Simulation summary

SnMoS$_{4}$ (space group #8) was studied in DFT-HSE06 (remark: doubtful: it includes the strain energy of another functional's geometry), where its formation energy from the elements equals -0.3 eV atom⁻¹.
Within PET-OMat-S (machine-learned potential), ZrGe$_{2}$C$_{3}$ (space group #44) is found to have a formation energy from the elements of 0.3 eV atom⁻¹.
BaPt$_{2}$Zn$_{2}$ (space group #139) was studied in SevenNet-0 (machine-learned potential), where its formation energy from the elements equals -0.7 eV atom⁻¹.
Within GAM, La$_{2}$Ge$_{2}$S (space group #166) is found to have a formation energy from the elements of -0.9 eV atom⁻¹.
Within DFT-r2SCAN, Cs$_{2}$ZrBr$_{5}$Cl (space group #8) is found to have a formation energy from the elements of -2.1 eV atom⁻¹.
ordered HgIn$_{0.5}$Al$_{0.5}$Cl$_{2}$ (space group #8) was studied in AM05 (remark: doubtful: it includes the strain energy of another functional's geometry), where its formation energy from the elements equals -0.9 eV atom⁻¹.
MgGd$_{3}$O (space group #221) was studied in MACE-MPA-0 (machine-learned potential) (remark: not the ground state), where its formation energy from the elements equals -1.2 eV atom⁻¹.
InAuSb$_{2}$ (space group #156) was studied in PET-OMAD-S (machine-learned potential), where its formation energy from the elements equals 0.1 eV atom⁻¹.
Within r2SCAN+D3(BJ), LiC2S2 (space group C2/m) is found to have a formation energy from the elements of -0.2 eV atom⁻¹.
Within DFT-r2SCAN, Tl$_{2}$ZrBr$_{6}$ (space group #148) (remark: doubtful: it includes the strain energy of another functional's geometry) is found to have a formation energy from the elements of -1.5 eV atom⁻¹.
Within PET-OMat-S (machine-learned potential), CsRb$_{2}$Au$_{3}$ (space group #123) is found to have a formation energy from the elements of -0.3 eV atom⁻¹.
Ba$_{2}$PdPtTe$_{2}$ (space group #7) was studied in mBEEF (remark: doubtful: it includes the strain energy of another functional's geometry), where its formation energy from the elements equals -1.3 eV atom⁻¹.